Q: What does r²SCAN give for LaCoP [I41md]?
A: The lanthanum 5d density of states at the Fermi energy per eV per lanthanum atom is 0.15, the lanthanum 4f density of states at the Fermi energy per eV per lanthanum atom is 0.031, the cobalt 3d density of states at the Fermi energy per eV per cobalt atom is 0.41 and the phosphorus 3p density of states at the Fermi energy per eV per phosphorus atom is 0.039.

Task: estimate the r²SCAN result for YZrMn₄Ge₄ [P4/mmm, no. 123].
Answer: yttrium 4d density of states at the Fermi energy per eV per yttrium atom 1.14, zirconium 4d density of states at the Fermi energy per eV per zirconium atom 0.40, manganese 3d density of states at the Fermi energy per eV per manganese atom 0.59, germanium 4s density of states at the Fermi energy per eV per germanium atom 0.020 and germanium 4p density of states at the Fermi energy per eV per germanium atom 0.13

Q: What does r²SCAN give for AgNi₂S₄ [Fd3̄m, no. 227]?
A: The silver 4d density of states at the Fermi energy per eV per silver atom is 0.11, the nickel 3d density of states at the Fermi energy per eV per nickel atom is 0.41 and the sulfur 3p density of states at the Fermi energy per eV per sulfur atom is 0.39.

Q: What does r²SCAN give for LaCu₂In [Fm3̄m, no. 225]?
A: The lanthanum 5d density of states at the Fermi energy per eV per lanthanum atom is 0.57, the lanthanum 4f density of states at the Fermi energy per eV per lanthanum atom is 0.053, the copper 3d density of states at the Fermi energy per eV per copper atom is 0.085, the indium 5s density of states at the Fermi energy per eV per indium atom is 0.010 and the indium 5p density of states at the Fermi energy per eV per indium atom is 0.47.

Task: estimate the r²SCAN result for V2Ru5Si [Pbam].
Answer: vanadium 3d density of states at the Fermi energy per eV per vanadium atom 0.45, ruthenium 4d density of states at the Fermi energy per eV per ruthenium atom 0.56 and silicon 3p density of states at the Fermi energy per eV per silicon atom 0.074

Task: estimate the r²SCAN result for V11W2 [R-3m].
Answer: vanadium 3d density of states at the Fermi energy per eV per vanadium atom 0.56 and tungsten 5d density of states at the Fermi energy per eV per tungsten atom 0.23

Q: What does r²SCAN give for NiAs-type CoSb?
A: The cobalt 3d density of states at the Fermi energy per eV per cobalt atom is 0.68, the antimony 5s density of states at the Fermi energy per eV per antimony atom is 0.022 and the antimony 5p density of states at the Fermi energy per eV per antimony atom is 0.23.

Q: What does r²SCAN give for Fe₃NiB₂ [Fmm2, no. 42]?
A: The iron 3d density of states at the Fermi energy per eV per iron atom is 0.47, the nickel 3d density of states at the Fermi energy per eV per nickel atom is 0.38 and the boron 2p density of states at the Fermi energy per eV per boron atom is 0.12.